Formula & Space group & Case & Method & Remark & Result \\
\hline
rutile GeO2 & P42/mnm & Ga on Ge's site next to Ga on Ge's site, charge 0, spin 1, about Cs symmetry, nucleus: Ga with 6 O at 1.89 to 2.06 Å, part of the defect, 2.06 Å from the atom with the most spin & DD-PBE0 on HSE06 geometries & the isotropic part lacks core polarization & ⁶⁹Ga isotropic hyperfine coupling -18.9 MHz; dipolar hyperfine coupling T(⁶⁹Ga) (A∥ = A_iso + 2T) 0.18 MHz \\
amorphous In-Ga oxide (In:Ga = 2:1) & - & O atom (bonded to 3 In and 1 Ga; 2.80 Å from the defect) at an O vacancy holding two H (charge +2; as one H on metal and a hydroxyl; the missing O was bonded to 2 In and 1 Ga; nearest metals Ga at 1.9 Å, In at 2.2 Å, In at 2.2 Å, In at 3.4 Å and In at 3.7 Å) & r2SCAN meta-GGA & not checked against measurements; a learned potential made the glass; without the cell's charged background, about 0.2 eV higher per unit of positive charge; with the core hole its sign may differ & O 1s binding energy shift in the initial-state approximation, relative to the O mean in the pristine film 0.65 eV; ΔE_B(O 1s, initial state) with respect to the same site in the defect-free cell 0.15 eV \\
initially unpassivated rhodium (111) surface with oxygen adsorbed to an areal density of 8.0 atoms/nm² & - & removal of one surface atom as Rh(g), 0.75 nm² cell & r2SCAN+rVV10 & not checked against measurements; an upper bound; r2SCAN+rVV10's magnetism here may be an artefact & removal energy at the easiest site found, with any ligands taken from the surface 7.10 eV \\
beta-gallium(III) oxide & C2/m & Ca substitutional on Ga adjacent to a Li substitutional on Ga, charge -2, spin 1/2, on the Ga site with 4 O at a mean 1.84 Å and the Ga site with 6 O at a mean 2.00 Å, about C1 symmetry, nucleus: O with 1 Ga at 1.93 Å, 1 Li at 1.95 Å and 1 Ca at 2.28 Å, with the most spin & r2SCAN on HSE06 geometries & - & ¹⁷O NQCC -14.5 MHz; net spin within the atom's Voronoi cell 0.838 electrons \\
reaction Cu(CF3C(O)CC(CF3)O)(hfac)* → Cu(hfac)* + CF3C(O)CC(CF3)O* on Al/Cu-terminated η2-CuAl(001) (axes b < c < a) & - & hfac: hexafluoroacetylacetonate & harmonic transition-state theory on optB88-vdW//rev-vdW-DF2 & the same calculation in rev-vdW-DF2 missed its lab check on barriers; only an estimate, as no saddle converged & log10 of the forward rate coefficient in s⁻¹ at 200 °C 6.1; log10 of the forward rate coefficient in s⁻¹ at 300 °C 7.3; log10 of the forward rate coefficient in s⁻¹ at 400 °C 8.1; log10 of the reverse reaction rate per site in s⁻¹ at unit coverages and 300 °C 1.7 \\
N at the Cu/rock-salt TaN coincidence interface (Cu(111) ∥ TaN(111), Ta-terminated) & - & one solute atom per 0.72 nm², matched at 13:9 surface cells, rotated by 13.9°, TaN strained by -2.3% and -2.3% & GGA-PBEsol & the same calculation in r2SCAN missed its lab check; an idealized interface, with no sites tried inside the TaN; the partner has distorted; the conductor would break within itself first & Rice-Wang strengthening energy per solute atom (positive = strengthening, negative = embrittling), solute remaining on the Cu surface 2.06 eV \\
a-InGaZnO (In:Ga:Zn = 1:3:6) & - & O atom (bonded to 1 In, 2 Ga and 1 Zn at 1.90 to 2.18 Å), defect-free, quenched sample 5 & HSE06 on r2SCAN geometries & such values missed their lab check; a learned potential made the glass & C_Q(¹⁷O) -2.01 MHz \\
monoclinic HfO2 & P21/c & W on Hf's site next to a vacancy of O, charge +2, spin 1, on the O site with 3 Hf at a mean 2.08 Å, about C1 symmetry, nucleus: O with 1 W at 2.02 Å and 3 Hf at 2.19 to 2.32 Å, 2.02 Å from the atom with the most spin & PBEsol on HSE06 geometries & - & ¹⁷O A_iso -3.98 MHz; anisotropic ¹⁷O hyperfine coupling constant b (A∥ = a + 2b) 2.65 MHz; ¹⁷O NQCC -2.56 MHz; net spin within the atom's Voronoi cell 0.076 electrons \\
amorphous SiO2 with 4.1 OH per nm² & - & etch step (*O)3SiF + PF5(g) → (*O)2SiF2 + *OPF4 (PF5 breaking the Si-O back bond), at the Si that starts bonded to F at 1.58, O at 1.60, O at 1.61 and O at 1.63 Å, whose 1.60 Å bond breaks, 1.45 nm² cell & r2SCAN+rVV10 & one patch of a glass that a learned potential made; one site of one small amorphous model; the reference surface relaxed to a lower form; the surface is metastable, as it has a lower form; so low a frequency is only rough & lower bound on the wavenumber of the unstable (imaginary) mode at the TS 47 cm-1 \\
Si substituting for C close to the interface between SiO2 and 4H-SiC(1-100) & - & 2.1 Å into the 4H-SiC from interface 2, at a site bonded to 4 Si & HSE06 hybrid DFT & one site in one model; includes a wider rearrangement of the stack; its rebonding leaves an atom further out short of a bond; not converged with the cell's size; its depth differs with its charge; this method missed its lab check & effective correlation energy U_eff at charge state +3 -0.39 eV \\
MgZn3Se4 & P-43m & Ta in an interstitial position, an ordered alloy, with the pure elements as reservoirs & rev-vdW-DF2 with HSE06 band edges & a lower state may be missing; not checked against measurements & formation energy for E_F in the middle of the band gap 3.72 eV; favored charge state for the Fermi level at the gap center 2 e \\
HCOOH(ads) → HCOO(ads) + H(ads) on Ir(111) with 1.9 nm⁻² of preadsorbed hexafluoroacetylacetonate & - & 1.61 nm² cell, hfac: hexafluoroacetylacetonate & r2SCAN+rVV10//rev-vdW-DF2 & the same calculation in rev-vdW-DF2 missed its lab check on clean surfaces' barriers & forward barrier E_a,fwd, referenced to the adsorbed reactant 0.50 eV; reverse activation energy relative to the separately adsorbed products 1.25 eV \\
a-InGaZnO (In:Ga:Zn = 4:1:1) & - & In atom (bonded to 5 O and 1 H; to 6 O without the defect; 2.00 Å from the defect) at an O vacancy holding one H (charge +1; as H on metal; the missing O was bonded to 3 In; nearest metals In at 2.1 Å, In at 2.2 Å, In at 2.9 Å, In at 3.7 Å and In at 3.7 Å) & HSE06 on r2SCAN geometries & such values missed their lab check, which had only other elements; a learned potential made the glass; the sign means little, as η is near 1 & ¹¹⁵In quadrupolar coupling constant C_Q -146 MHz \\
α-Al2O3 & R-3c & interstitial Ag, net spin 1 μB at charge +2 and 0 μB at charge +1 & HISS & the same atoms are lower as another defect; such values missed their lab check & emission bandwidth at 0 K for electron capture by a center of charge +2 0.82 eV; PL band width W(0 K) for hole capture by the +1 state 0.74 eV \\
Li_i in amorphous WSi2 & - & relaxed from the largest voids, mean over sites & r2SCAN meta-GGA & not checked against measurements; a learned potential made the glass & formation energy in the Li-rich limit (bulk Li reference) -0.45 eV \\
Zn4SeS3 & P-43m & interstitial C, an ordered alloy & r2SCAN with HSE06 band edges & a lower state may be missing; such peaks were too low in GaN & emission peak energy for radiative electron capture in charge state +1 1.40 eV \\
the reaction Si3H8* → SiH3SiHSiH3* + H* on Si-terminated tetragonal MoSi2(112) precovered with 5.6 I per nm² & - & 1.24 nm² cell & harmonic transition-state theory on optB88-vdW//rev-vdW-DF2 & the same calculation in rev-vdW-DF2 missed its lab check on clean surfaces' barriers; the surface itself rearranges; the layer rearranges into a higher form than its reference, and a lower one may exist; the barrier may be far too high, as the path may not begin at the reactant's lowest pose; the search may have missed a lower arrangement of the layer & log10 of the reverse reaction rate per site in s⁻¹ at unit coverages and 300 °C 3.1 \\
C & Fd-3m & Li on C's site, net spin 2 μB at charge +1 and 3 μB at charge 0 & HISS & the spin is unsure & mass-weighted displacement ΔQ between charge states +1 and 0 0.38 amu^½ Å; peak atomic displacement for the +1/0 charge-state pair 0.09 angstrom \\
bilayer of GaSe-type GaInTe2 (Te-Ga-In-Te from the bottom) on GaSe-type GaInTe2 (Te-In-Ga-Te from the bottom) in AbbA AbbA stacking & - & sites lettered from the bottom, anions in capitals & DFT-LDA & not checked against measurements & E − E(AbbA BccB) 96.93 meV per unit cell; perpendicular distance between facing atomic planes of neighbouring layers 4.188 angstrom \\
the aqueous cleavage of the Si-H bond of SiH2(CH3)-H (a cluster model of hydrogen-rich SiC or SiCO) by HF & - & 3 further explicit waters, etchant at 1 mol/L, direct path with no adduct & ωB97M-V/SMD//B3LYP-D4 & this method missed its lab check & ΔG‡ component at 25 °C from the electronic energy in vacuum 101.6 kJ/mol; solvation part of ΔG_act (continuum model, T = 25 °C) -48.5 kJ/mol; ΔZPE term of the free-energy barrier ΔG‡ at 25 °C 0.9 kJ/mol; thermal enthalpy term ΔH‡_therm of the Gibbs energy of activation at 25 °C -1.5 kJ/mol; entropic component of the activation free energy (−TΔS, 25 °C) 45.2 kJ/mol \\
transfer of one hydrogen atom from HCOOH* to the surface, leaving HCOO*, on Mo(110) initially covered with 2.3 EtCp groups/nm² & - & 1.75 nm² cell & rev-vdW-DF2 & this method missed its lab check on clean surfaces' barriers; any barrier to entering the layer is left out & E_TS − E(gas-phase reactant) -1.08 eV \\
amorphous In-Ga-Zn oxide (In:Ga:Zn = 2:1:2) & - & In atom (bonded to 5 O at 2.02 to 2.42 Å), defect-free, quenched sample 7 & HSE06 on r2SCAN geometries & such values missed their lab check, which had only other elements; a learned potential made the glass & ¹¹⁵In quadrupolar coupling constant C_Q 334 MHz \\
sphalerite (zinc sulphide) & - & P substitutional on Zn & G0W0 from r2SCAN + r2SCAN relaxation energies & an unsure finite-size correction; the host's gap may be too narrow; not converged with the cell's size; not checked against measurements & trap level E_t − E_v (3+/+) 1.06 eV \\
Re_5/β-Mo2N(001) (bare surface) & - & unreacted with the surface & r2SCAN+rVV10 & this method missed its lab check; rests on an intact structure that is metastable against reacting with the surface; the slab's magnetism may be an artefact & ΔE(upright or heaped − flat-lying) -1.06 eV \\
the aqueous cleavage of the Ge-Si bond of GeH(SiH3)2-SiH3 (a cluster model of SiGe) by water (helped by H3PO4) & - & 3 further explicit waters, etchant at 1 mol/L, direct path with no adduct & ωB97M-V/SMD//B3LYP-D4 & this method missed its lab check & electronic energy ΔE of the prereaction complex referenced to the free reactants -27.9 kJ/mol; electronic energy of the transition state relative to the separated reactants, Ge-O forms, Ge-Si breaks and 2 H transfers 160.8 kJ/mol; electronic energy ΔE of the product complex referenced to the free reactants -9.5 kJ/mol \\
a-InGaZnO (In:Ga:Zn = 2:1:3) & - & O atom (neighbours Ga at 1.78 Å (which has 4 O), Zn at 1.88 Å (4 O), Zn at 1.97 Å (4 O)), defect-free, quenched sample 7 & r2SCAN ΔSCF & not checked against measurements; a learned potential made the glass & O 1s binding energy relative to the average for oxygen in the defect-free film -0.22 eV \\
an O vacancy with added 2 H near the interface of Si4O5N2 on Si(001) & - & 1.5 Å into the amorphous Si4O5N2 from interface 1 & r2SCAN meta-GGA & one site in one model; one charge is only metastable; the passivant doesn't stay bonded at the defect; the same calculation in HSE06 missed its lab check & energy of the +2/0 charge transition level above the valence-band maximum of silicon -0.55 eV \\
bixbyite indium(III) oxide & Ia-3 & Os substitutional on In, charge +3, spin 1, on the In site with 6 O at a mean 2.19 Å, about C2 symmetry, nucleus: Os with 6 O at 1.85 to 2.08 Å, part of the defect and with the most spin & HSE06 hybrid DFT & transition-metal guests' couplings missed their lab check; much of the isotropic part may be the PAW potential's error; the PAW potential made test molecules' isotropic parts too large; the orbital term is left out, and may be large; the isotropic part lacks core polarization; in a test radical the isotropic part was over 25% off the all-electron value & ¹⁸⁹Os HFC constant a_iso -294 MHz \\
tantalum nitride & P-6m2 & vacancy-mediated migration of Y, on Ta's site, paired with a vacancy of Ta & optB86b-vdW on r2SCAN geometries & not checked against measurements; activation energies built on it missed their lab check & migration energy in the (001) plane 3.79 eV; E_m (3D), upper bound 3.99 eV; highest saddle-point energy for solute jumps, relative to the most stable solute–vacancy pair 1.75 eV \\
niobium nitride & P-6m2 & Os interstitial migration & PBEsol on r2SCAN geometries & not checked against measurements & migration energy in the (001) plane 1.32 eV; migration energy for three-dimensional diffusion 2.51 eV; dissolution energy of Os at the rate-limiting saddle point (reference: bulk osmium) 13.27 eV \\
(001) SnF4 & - & reaction Sn(CH3COO)3* + F* → Sn vacancy + SnF(CH3COO)3(g) at a top Sn atom (originally bonded to 6 F), 1.65 nm² cell & HSE06-D3(BJ)//r2SCAN+rVV10 & not checked against measurements & ΔE_des of the etch product 3.54 eV \\
m-zirconium dioxide & - & Ga substitutional on Zr adjacent to a Nb substitutional on Zr, in its lowest form at each charge & DD-r2SCAN & the supercell may bias an open shell's anisotropy; not checked against measurements & change in formation energy per unit tensile biaxial strain in the (001) plane for charge state -1 with the Fermi level at the valence band maximum 156 meV/%; dE_f/dε (uniaxial stress ∥ [100], tensile ε > 0, q = -1, E_F = E_VBM) -12 meV/% \\